Calculated properties

crystal & case & theory & remark & result \\
\hline
initially bare GaAs(110), after adsorbing 1.5 F per nm² & 1.35 nm² cell & r2SCAN+rVV10 & a rebuilt layer, which a real surface needn't reach & mean Bader charge (added F bonded to 2 Ga) -0.77 e; mean F-Ga bond length (added F bonded to 2 Ga) 1.924 Å \\
α-quartz SiO2(10-10) with 7.6 vicinal silanols per nm², after adsorbing 1.5 HCl per nm² & simulation cell with a 1.31 nm² cross-section parallel to the surface & r2SCAN+rVV10 & - & mean Bader charge (added Cl bonded to 1 H) -0.46 e; mean Cl-H bond length (added Cl bonded to 1 H) 1.341 Å \\
reconstructed, F-bearing fluorinated monoclinic HfO$_2$(-111) surface with 4.6 HF adsorbed per nm² & simulation cell with a 1.31 nm² cross-section parallel to the surface & r2SCAN+rVV10 & a rebuilt layer, which a real surface needn't reach & mean Bader charge (added F bonded to 2 Hf) -0.75 e; mean F-Hf bond length (added F bonded to 2 Hf) 2.087 Å \\
Si(110), with one H on each top Si atom, after replacing 7.2 H per nm² by I & 1.25 nm² cell & r2SCAN+rVV10 & a rebuilt layer, which a real surface needn't reach & mean Bader charge (added I bonded to 1 Si) -0.51 e; mean I-Si bond length (added I bonded to 1 Si) 2.454 Å \\
F-covered Au(111) at a coverage of 6.9 F atoms/nm², starting from the clean surface & simulation cell with a 0.87 nm² cross-section parallel to the surface & r2SCAN+rVV10 & a rebuilt layer, which a real surface needn't reach & mean Bader charge (added F bonded to 2 Au) -0.60 e; mean F-Au bond length (added F bonded to 2 Au) 2.184 Å \\
GaN(0001) after 7.6 HF per nm² adsorb on a surface having three Ga–OH and one Ga–H$_2$O per four top-layer Ga atoms & simulation cell with a 1.05 nm² cross-section parallel to the surface & r2SCAN+rVV10 & a rebuilt layer, which a real surface needn't reach; the polar slab has an unscreened field; the starting surface has a lower form & mean Bader charge (added H bonded to 1 N) 0.42 e; mean H-N bond length (added H bonded to 1 N) 1.021 Å \\
initially bare Pd(100), after adsorbing 6.6 Cl per nm² & 1.21 nm² cell & r2SCAN+rVV10 & its electronic state is in doubt; r2SCAN+rVV10's magnetism here may be an artefact & mean Bader charge (added Cl bonded to 4 Pd) -0.42 e; mean Cl-Pd bond length (added Cl bonded to 4 Pd) 2.555 Å \\
TiSi$_2$(C54)(001), rearranged from the bare surface, at 0.6 adsorbed O per nm² & simulation cell with a 1.57 nm² cross-section parallel to the surface & r2SCAN+rVV10 & a rebuilt layer, which a real surface needn't reach & mean Bader charge (added O bonded to 1 Si and 2 Ti) -1.50 e; mean O-Si bond length (added O bonded to 1 Si and 2 Ti) 1.733 Å; mean O-Ti bond length (added O bonded to 1 Si and 2 Ti) 2.027 Å \\
initially bare tetragonal SrTiO3(001), SrO-ended, after replacing 5.0 O per nm² by S & 1.21 nm² cell & r2SCAN+rVV10 & - & mean Bader charge (added S bonded to 4 Sr and 1 Ti) -1.36 e; mean S-Ti bond length (added S bonded to 4 Sr and 1 Ti) 2.607 Å; mean S-Sr bond length (added S bonded to 4 Sr and 1 Ti) 2.859 Å \\
H-capped Ge(111) (H:Ge = 1:1 in the top layer) carrying 2.4 adsorbed O per nm² & simulation cell with a 1.25 nm² cross-section parallel to the surface & r2SCAN+rVV10 & - & mean Bader charge (added O bonded to 1 Ge and 1 H) -1.20 e; mean O-Ge bond length (added O bonded to 1 Ge and 1 H) 1.805 Å; mean O-H bond length (added O bonded to 1 Ge and 1 H) 0.964 Å \\
F-covered Ag(111) at a coverage of 13.9 F atoms/nm², starting from the clean surface & simulation cell with a 0.86 nm² cross-section parallel to the surface & r2SCAN+rVV10 & a rebuilt layer, which a real surface needn't reach & mean Bader charge (added F bonded to 4 Ag) -0.73 e; mean F-Ag bond length (added F bonded to 4 Ag) 2.386 Å \\
α-MoO$_3$(010) following HCl adsorption on the bare surface to θ = 5.4 nm⁻² & simulation cell with a 1.29 nm² cross-section parallel to the surface & r2SCAN+rVV10 & a rebuilt layer, which a real surface needn't reach; the slab may be too thin & mean Bader charge (added H bonded to 1 O) 0.66 e; mean H-O bond length (added H bonded to 1 O) 1.004 Å \\
initially bare Ru(10-10), after adsorbing 1.1 H per nm² & 0.92 nm² cell & r2SCAN+rVV10 & r2SCAN+rVV10's magnetism here may be an artefact & mean Bader charge (added H bonded to 2 Ru) -0.27 e; mean H-Ru bond length (added H bonded to 2 Ru) 1.806 Å \\
initially bare diamond(100), with symmetric dimers (2×1), after adsorbing 1.0 HF per nm² & simulation cell with a 1.01 nm² cross-section parallel to the surface & r2SCAN+rVV10 & r2SCAN+rVV10's magnetism here may be an artefact & mean Bader charge (added F bonded to 1 C) -0.68 e; mean F-C bond length (added F bonded to 1 C) 1.374 Å \\
a-Si$_2$N$_2$O with NH$_2$, OH and NH at 1.7, 3.4 and 3.4 per nm² respectively, after adsorption of 3.4 HCl per nm² & simulation cell with a 1.18 nm² cross-section parallel to the surface & r2SCAN+rVV10 & a rebuilt layer, which a real surface needn't reach; one patch of a glass that a learned potential made; the starting surface has a lower form & mean Bader charge (added Cl held by hydrogen bonds alone) -0.74 e \\
restructured clean m-ZrO$_2$(001) after adsorption of 2.8 HCl molecules per nm² & simulation cell with a 1.07 nm² cross-section parallel to the surface & r2SCAN+rVV10 & a rebuilt layer, which a real surface needn't reach & mean Bader charge (added Cl bonded to 2 Zr) -0.70 e; mean Cl-Zr bond length (added Cl bonded to 2 Zr) 2.639 Å \\